We ran r2SCAN+D3(BJ) on Cu2VTeS3 in Cm and found that its D(E) averaged from about 0.4 eV below to about 0.4 eV above E<sub>F</sub> is 0.452 states/eV per atom, its frequency of the highest optical mode at Γ in the computed cell is 474.3 cm^-1 and its Cu<sub>2</sub>VS<sub>4</sub>–Cu<sub>2</sub>VTe<sub>4</sub> mixing energy (P-42m endmembers as reference) is -16.51 meV atom⁻¹.

When B<sub>4</sub>P<sub>3</sub>Sb in Amm2, #38 (under uniaxial strain of -0.75% in the [100] direction) is calculated with GFN1-xTB (tight binding), the elastic strain energy is 0.690 meV atom⁻¹ and the axial stress under uniaxial loading (tensile positive) is -2.260 GPa.

We ran hybrid DFT (HSE06) on LuZrTi<sub>2</sub>P<sub>2</sub> in I4mm, #107 and found that its mean atomic volume is 17 Å³ per atom.

When Al<sub>2</sub>NP in P3m1, #156 (+0.5% isotropic strain within the (0001) plane) is calculated with r2SCANh, the calculated electronic band gap is 0.8 eV.

When Cs<sub>2</sub>ScGaTe<sub>4</sub> in C2, #5 is calculated with DFT (r2SCAN), the crystal density is 4.243 g cm⁻³, the average nearest-neighbor distance is 2.997 angstrom, the lattice parameter along the a axis is 8.477 angstrom, the unit-cell parameter b is 13.58 angstrom, the c-axis length is 6.576 angstrom and the cell angle beta (conventional cell) is 112.9 deg.

When B<sub>7</sub>AlN<sub>4</sub>P<sub>4</sub> in P3m1, #156 is calculated with DFT (r2SCAN), the mean atomic volume is 9 Å³ per atom.

When spinel nickel orthogermanate (-1% isotropic strain within the (001) plane) is calculated with DFT (r2SCAN), the mean atomic volume is 10 Å³ per atom.

When chalcopyrite ZnGeAs2 in I-42d (+2.4% biaxial strain in the (001) plane) is calculated with PET-OMAD-S (machine-learned potential), the minimum optical phonon frequency ω<sub>min</sub> at the Γ point (imaginary modes negative) is 72.08 cm^-1.

We ran hybrid DFT (HSE06) on CaSe2 in C2/c and found that its lattice parameter along the a axis is 9.455 angstrom, its unit-cell parameter b is 4.543 angstrom, its c-axis length is 8.466 angstrom, its crystal density is 4.203 g cm⁻³, its average nearest-neighbor distance is 2.612 angstrom and its average distance d<sub>avg</sub> from Ca to the 8 nearest atoms is 3.070 angstrom.

We ran r2SCAN+SOC on Ta<sub>2</sub>V<sub>2</sub>CN in P3m1, #156 and found that its D(E) averaged from about 0.2 eV below to about 0.2 eV above E<sub>F</sub> is 0.423 states/eV per atom.

When Rb<sub>2</sub>HfBrI<sub>5</sub> in I4mm, #107 is calculated with DFT-PBEsol, the CBM effective mass is 0.89 m_0.

When Hf<sub>4</sub>AsGaN<sub>2</sub> in P-6m2, #187 is calculated with DFT (r2SCAN), the D(E) averaged from about 0.2 eV below to about 0.2 eV above E<sub>F</sub> is 0.305 states/eV per atom.